Simulation summary

hybrid DFT (HSE06) predicts that wurtzite CdS (space group P63mc) has a calculated band gap of 2.0 eV. In the lab, it shows a band gap of 2.42 eV (bulk).